{"compound": "HgCoOSe", "space_group": "P3m1", "method": "PBEsol", "remark": "not the ground state; doubtful", "net magnetic moment μ [μB/atom]": 0.46}
{"compound": "ZrCu", "space_group": "R3̄m", "experimental value": "ZrCu (amorphous): density = 7.3 g/cm³", "method": "PBE", "volumetric mass density [g/cc]": 6.973, "mean nearest-neighbour (NN) spacing [angstrom]": 2.836, "a-axis lattice constant [angstrom]": 3.116, "c-axis lattice parameter [angstrom]": 13.15, "average distance from the Zr site to its 12 nearest neighbors [angstrom]": 2.976}
{"compound": "K2Co2ZrO6", "space_group": "C2/m", "method": "PBE+U", "a-axis lattice constant [angstrom]": 10.28, "b [angstrom]": 5.953, "c-axis lattice parameter [angstrom]": 6.749, "conventional-cell β [deg]": 120.3}
{"compound": "ordered GaSe₀.₂₅S₀.₇₅", "system": "2D form, in-plane uniaxial ε = +1.6%, ⊥ shortest lattice translation, other dimensions kept constant", "method": "r2SCAN", "strain energy per atom [meV/atom]": 1.716, "uniaxial membrane stress (negative in compression) [N/m]": 1.341}
{"compound": "ordered W₀.₂₅Mo₀.₇₅SSe", "space_group": "Pm", "system": "biaxially strained by -3% in the (001) plane", "method": "PBE+D3(BJ)", "harmonic average of the effective mass of holes over crystal directions [m_e]": 1.121, "strain energy per atom [meV/atom]": 28.43, "direction-averaged in-plane stress σ_ip (positive for tension) [GPa]": -8.415}
{"compound": "ordered In₀.₇₅Al₀.₂₅N", "space_group": "Pm", "method": "PET-OMAD-S (machine-learned potential)", "atomic volume [Å3/atom]": 14.1}
{"compound": "ordered In₀.₅Al₀.₅As₀.₅Sb₀.₂₅P₀.₂₅", "space_group": "P1", "system": "P1 chemical order, 56% hetero-pairs", "method": "PBE", "atomic volume [Å3/atom]": 27.2}
{"compound": "MnRu", "space_group": "Pm-3m", "method": "LDA", "remark": "doubtful", "DOS near E_F (about ±0.2 eV) [states/eV per atom]": 0.685, "mean Fermi velocity ⟨v_F⟩ [10⁵ m/s]": 4.769}
{"compound": "YInSiMoS8", "space_group": "I-4m2", "method": "LDA", "atomic volume [Å3/atom]": 23.0}
{"compound": "Rb₂Sn₂H₅Br", "space_group": "P4/mmm", "method": "PBE", "remark": "doubtful", "DOS near E_F (about ±0.2 eV) [states/eV per atom]": 0.069}
{"compound": "AuScSe₂", "space_group": "P3m1", "system": "biaxially strained by +2.4% in the (112̄0) plane, cell otherwise fixed", "method": "PET-OMAD-S (machine-learned potential)", "remark": "without LO-TO splitting", "highest phonon wavenumber at q = 0 (without LO–TO splitting) [cm^-1]": 292}
{"compound": "Cu2InAlTe4", "space_group": "I-4", "method": "BLYP+D3", "harmonic average of the effective mass of holes over crystal directions [m_e]": 0.155}